Computed values

[Boltzmann equation in PET-OMat, on a structure that the potential relaxed and DFT didn't] MgFeVMoO8 [P2/m], temperature: 300, grain: 50: relative coherence contribution to the lattice thermal conductivity at 300 K (BTE, machine-learned potential) = 7.40 %, MLIP-BTE ratio of four-phonon to total scattering for heat-conducting modes at T = 300 K = 3.1 %, phonon mean-free-path at a normalised accumulated thermal conductivity of 0.5 at 300 K (Peierls–Boltzmann equation, ML interatomic potential) = 28.3 nm, a-axis lattice thermal conductivity at 300 K (BTE, machine-learned potential) = 4.49 W/mK, κL along b at 300 K (BTE, MLIP) = 6.76 W/mK, phonon thermal conductivity along the c axis at 300 K from the BTE with an ML potential = 5.46 W/mK
[r2SCAN+U] ludwigite-type Ni2AlO5B: ΔEf = -2.3 eV/atom
[DFT-r2SCAN] Na4TeO5 [P-1]: shear modulus of elasticity = 45 GPa, Young's modulus of elasticity = 110 GPa
[r2SCAN+U] orthorhombic Mn3NiMgO8 [Pmn21, No. 31]: ΔEf = -2.0 eV/atom